DFT results

1. PtSi [Pnma], randomly placed Si atoms on Pt sites, 6.0 per 100 lattice sites, or 12% of the Pt sites: PBEsol (remark: the perfect host distorts too; part may come from the host's own distortion; many defects may have changed form on relaxing) root-mean-square displacement of the atoms from their lattice sites 0.21 Å, largest principal strain against the perfect crystal at equal volume (in any cell, uncertain by up to 2 points) 2.5 %
2. tetragonal titanium trialuminide [I4/mmm], Ti randomly substituted for Al, D0₂₂ structure, 6.2 defects per 100 lattice sites, i.e. 8% of the Al sublattice: PBEsol root-mean-square displacement of the atoms from their lattice sites 0.04 Å, largest principal strain against the perfect crystal at equal volume (in any cell, uncertain by up to 2 points) 1.1 %
3. RuAl [Pm-3m], randomly placed W atoms on Al sites, 2.8 per 100 lattice sites, or 6% of the Al sites: PBEsol root-mean-square displacement of the atoms from their lattice sites 0.02 Å, largest principal strain against the perfect crystal at equal volume (in any cell, uncertain by up to 2 points) 0.2 %
4. cubic iridium [Fm-3m], randomly located nitrogen interstitial defects (N_i), concentration of 2.9 per 100 host sites: PBEsol root-mean-square displacement of the atoms from their lattice sites 0.09 Å, largest principal strain against the perfect crystal at equal volume (in any cell, uncertain by up to 2 points) 0.2 %, mean number of Ir neighbors of an interstitial 4
5. tetragonal iron disilicide [P4/mmm], Fe randomly substituted for Si, defect concentration 9% on the Si sublattice, 6.2 per 100 sites overall, FM starting configuration: PBEsol root-mean-square displacement of the atoms from their lattice sites 0.10 Å, largest principal strain against the perfect crystal at equal volume (in any cell, uncertain by up to 2 points) 1.6 %
6. orthorhombic zirconium disilicide [Cmcm], randomly located oxygen interstitial defects (O_i), concentration of 11.8 per 100 host sites: PBEsol root-mean-square displacement of the atoms from their lattice sites 0.22 Å, largest principal strain against the perfect crystal at equal volume (in any cell, uncertain by up to 2 points) 2.3 %, mean number of Si neighbors of an interstitial 1.9, mean number of Zr neighbors of an interstitial 1.9
7. cubic hafnium nitride [Fm-3m], Al randomly substituted for Hf, Hf-site fraction 12%, overall site fraction 5.8/100: PBEsol root-mean-square displacement of the atoms from their lattice sites 0.08 Å, largest principal strain against the perfect crystal at equal volume (in any cell, uncertain by up to 2 points) 0.2 %
8. tetragonal tungsten disilicide [I4/mmm], W randomly substituted for Si, Si-site fraction 9%, overall site fraction 5.8/100: PBEsol root-mean-square displacement of the atoms from their lattice sites 0.13 Å, largest principal strain against the perfect crystal at equal volume (in any cell, uncertain by up to 2 points) 1.3 %
9. cubic osmium monosilicide [Pm-3m], Os randomly substituted for Si, Si-site fraction 12%, overall site fraction 6.1/100: PBEsol root-mean-square displacement of the atoms from their lattice sites 0.20 Å, largest principal strain against the perfect crystal at equal volume (in any cell, uncertain by up to 2 points) 2.9 %
10. orthorhombic titanium disilicide [Cmcm], Ti randomly substituted for Si, Si-site fraction 5%, overall site fraction 3.0/100: PBEsol root-mean-square displacement of the atoms from their lattice sites 0.11 Å, largest principal strain against the perfect crystal at equal volume (in any cell, uncertain by up to 2 points) 1.3 %
11. cubic AlIr [Pm-3m], randomly located oxygen interstitial defects (O_i), concentration of 2.8 per 100 host sites: PBEsol root-mean-square displacement of the atoms from their lattice sites 0.13 Å, largest principal strain against the perfect crystal at equal volume (in any cell, uncertain by up to 2 points) 1.9 %, mean number of Al neighbors of an interstitial 2.1, mean number of Ir neighbors of an interstitial 2
12. CuAl2 [I4/mcm], randomly placed interstitial C atoms, 11.9 per 100 lattice sites: PBEsol root-mean-square displacement of the atoms from their lattice sites 0.28 Å, largest principal strain against the perfect crystal at equal volume (in any cell, uncertain by up to 2 points) 2.4 %, mean number of Al neighbors of an interstitial 4.9, mean number of Cu neighbors of an interstitial 0.4
13. MoSi2 [I4/mmm], randomly placed P atoms on Si sites, 3.2 per 100 lattice sites, or 5% of the Si sites: PBEsol root-mean-square displacement of the atoms from their lattice sites 0.02 Å, largest principal strain against the perfect crystal at equal volume (in any cell, uncertain by up to 2 points) 0.1 %
14. Mo [Im-3m], randomly placed interstitial B atoms, 12.0 per 100 lattice sites: PBEsol root-mean-square displacement of the atoms from their lattice sites 0.25 Å, largest principal strain against the perfect crystal at equal volume (in any cell, uncertain by up to 2 points) 1.8 %, mean number of Mo neighbors of an interstitial 6
15. cubic trimolybdenum silicide [Pm-3n], randomly distributed Mo vacancies, Mo-site fraction 4%, overall site fraction 3.1/100: PBEsol root-mean-square displacement of the atoms from their lattice sites 0.06 Å, largest principal strain against the perfect crystal at equal volume (in any cell, uncertain by up to 2 points) 0.6 %
16. cubic tantalum nitride [Fm-3m], Al randomly substituted for Ta, Ta-site fraction 12%, overall site fraction 5.8/100: PBEsol (remark: the perfect host distorts too; part may come from the host's own distortion) root-mean-square displacement of the atoms from their lattice sites 0.16 Å, largest principal strain against the perfect crystal at equal volume (in any cell, uncertain by up to 2 points) 1.7 %